Computed values

GGA-PBEsol gives monoclinic Sc₂CoSnGe (C2/m) a DOS within ~0.2 eV of E_F of 0.619 states/eV per atom. GGA-PBEsol gives rhombohedral Ba₂GaAl (R3m) (remark: doubtful) a DOS within ~0.2 eV of E_F of 0.702 states/eV per atom and a mean carrier speed at the Fermi energy of 2.382 10⁵ m/s. r²SCAN gives orthorhombic Ta₃W₂Ni (Cmmm) a DOS within ~0.2 eV of E_F of 0.848 states/eV per atom. r²SCAN predicts that hexagonal Ta₄ZnPbC₂ (P-6m2) has a DOS within ~0.2 eV of E_F of 0.469 states/eV per atom. GGA-PBEsol predicts that tetragonal NbCo₂Pt (P4/mmm) has a DOS within ~0.2 eV of E_F of 0.542 states/eV per atom, a mean carrier speed at the Fermi energy of 3.058 10⁵ m/s, a spin polarization ratio near the Fermi energy of -34.04 %, a G_H of 147.4 GPa, a VRH Young's modulus of 373.4 GPa and an elastic stiffness coefficient c11 of 429.3 GPa. r²SCAN gives tetragonal VMnCoGe (P4mm) a DOS within ~0.2 eV of E_F of 0.720 states/eV per atom, a mean carrier speed at the Fermi energy of 2.345 10⁵ m/s, a G_H of 97.99 GPa, a VRH Young's modulus of 258.1 GPa, an elastic stiffness coefficient c11 of 336.3 GPa and an elastic stiffness coefficient c12 of 209.8 GPa. r²SCAN gives tetragonal PtLi₈ (I4/mmm) (-3.6% biaxial strain in the (001) plane, other dimensions held) a DOS within ~0.2 eV of E_F of 0.363 states/eV per atom. MS-B86bl gives tetragonal Ca₂TaIr₄Si₃ (P-4m2) a DOS within ~0.2 eV of E_F of 0.572 states/eV per atom. GGA-PBEsol predicts that tetragonal WCo₂Ni (P4/mmm) (+2.4% uniaxial strain along [001]) (remark: doubtful: the average over energy may be far from the value at the Fermi level itself, and can even change the other way) has a DOS within ~0.2 eV of E_F of 0.550 states/eV per atom. r2SCAN+SOC predicts that monoclinic LiScTaCoCu₂Al₃ (Pm) (-1.6% biaxial strain in the (001) plane) has a DOS within ~0.2 eV of E_F of 0.646 states/eV per atom. BEEF-vdW gives monoclinic LiScNbCoCu₂Al₃ (Pm) a DOS within ~0.2 eV of E_F of 0.810 states/eV per atom. SCAN gives tetragonal Zr₂VAu (P4/mmm) a DOS within ~0.2 eV of E_F of 1.103 states/eV per atom and a mean carrier speed at the Fermi energy of 3.219 10⁵ m/s. BEEF-vdW predicts that orthorhombic Sr₄AgCu₃ (Pmm2) (+1% uniaxial strain along [100], other dimensions held) has a DOS within ~0.2 eV of E_F of 0.574 states/eV per atom. r²SCAN predicts that Sn2Si4GeC (Pm) (at 4.5 GPa) has a DOS within ~0.2 eV of E_F of 0.083 states/eV per atom. optB88-vdW gives WPtS2Se2 (Cm) a DOS within ~0.2 eV of E_F of 0.504 states/eV per atom. OFR2 predicts that rhombohedral V₂Mn₃Co (R-3m) has a DOS within ~0.2 eV of E_F of 1.149 states/eV per atom.